Simulation summary

4H-SiC (P63mc), K on Si's site, 4H polytype, quasi-cubic (k) Si site, charge +1, 2 unpaired electrons, no free-carrier scattering, averaged over directions / HSE06 (partly with r2SCAN force constants) + T-matrix and Boltzmann transport (remark: the same calculation in r2SCAN missed its lab check on dopants that give free carriers; the defect's scattering is probably a little low; leaves out scattering by the defect's spin or reorientation; rough, as it's largely extrapolated to long waves; from a small supercell, whose images affect the defect strongly) / lattice thermal conductivity at 300 K (1e21 defects/cm³) 58.7 W/(m K)